| formula | space group | system | expt. | theory | remark | surface energy [J/m2] |
|---|---|---|---|---|---|---|
| Hg2Mg | I4/mmm | (1 1 0) facet, 11.1 Å film | - | PBEsol | doubtful: it includes the strain energy of another functional's geometry | 0.5 |
| thallium | Im-3m | (1 1 1) facet, 16.1 Å film | Tl (phase not stated): mean surface energy 0.562 J/m² (525 to 559 K) | PBE | doubtful | 0.2 |
| NiAs-type MgTe | P63/mmc | (10-10) surface, 7.3 Å film | - | PET-OMat-S (machine-learned potential) | - | 0.3 |
| Hg2SeTe | P3m1 | (11-20) facet, 6.9 Å film | - | PBE | doubtful: the cell's symmetry or starting geometry may have kept it from a lower structure | 0.1 |
| Co2CSe | Pmn21 | (1 0 0) facet, 8.3 Å film | - | PW91 | doubtful: it includes the strain energy of another functional's geometry | 0.4 |
| Zr3NbC4 | R-3m | (11-20) surface, 8.2 Å film | - | PBE | - | 3.1 |
| Ga2InAl2P3As2 | Cm | (0 1 0) facet, 8.0 Å film | - | PBE | - | 0.7 |
| CoIrRu | Imm2 | (1 0 0) facet, 4.0 Å film | - | MACE-MPA-0 (machine-learned potential) | - | 2.7 |
| yttrium oxide | R-3c | (0001) facet, 12.7 Å film | Y2O3 (cubic, Ia-3): mean surface energy 1.66 J/m² (surface enthalpy) | PBEsol | doubtful: it includes the strain energy of another functional's geometry | 1.5 |
| Ga3As2Sb | I-4m2 | (1 0 0) facet, 4.1 Å film | - | PBEsol | - | 0.5 |
| C54 titanium disilicide | Fddd | (0 0 1) facet, 6.4 Å film | - | WC | doubtful: it includes the strain energy of another functional's geometry | 2.1 |
| orthorhombic molybdenum digermanide | - | (1 0 0) facet, 12.6 Å film | - | PBE | doubtful: it includes the strain energy of another functional's geometry | 1.8 |
| hafnium titanate | C2/m | (1 0 0) facet, 18.3 Å film | - | r2SCAN+D3(BJ)-ATM | doubtful: it includes the strain energy of another functional's geometry | 1.9 |
| RbO | Immm | (100) surface, 8.3 Å film | - | SevenNet-l3i5 (machine-learned potential) | - | 0.4 |
| TiZrGe2Si2 | C2 | (1 0 0) facet, 4.4 Å film | - | rSCAN | doubtful: it includes the strain energy of another functional's geometry | 1.3 |
| beta-TaNO | P21/c | (0 0 1) facet, 10.3 Å film | - | PBE | - | 1.6 |
| ilmenite-type lithium niobate | R-3 | (0001) facet, 9.5 Å film | - | r²SCAN | - | 0.3 |
| Al | Fm-3m | (111) surface, 16.3 Å film | Al (Fm-3m): mean surface energy 0.98 J/m² | r²SCAN | - | 1.0 |
| thallium iodide | Fm-3m | (0 0 1) facet, 3.6 Å film | - | SCAN | doubtful: it includes the strain energy of another functional's geometry | 0.1 |
| MoIr | P-6m2 | (11-20) surface, 6.8 Å film | - | LDA | - | 3.6 |
| rock-salt lithium hydride | - | (0 0 1) facet, 4.0 Å film | - | PBE | - | 0.3 |
| GaAl3As3Bi | R3m | (11-20) facet, 8.3 Å film | - | PET-OMat-S (machine-learned potential) | - | 0.5 |
| molybdenum | Im-3m | (1 1 0) facet, 11.1 Å film | Mo (Im-3m): mean surface energy 1.96 J/m² (solid-vapor, at the melting point) | PBE | - | 2.9 |
| CdI2-type palladium ditelluride | - | (10-10) facet, 10.6 Å film | - | SevenNet-0 (machine-learned potential) | - | 0.2 |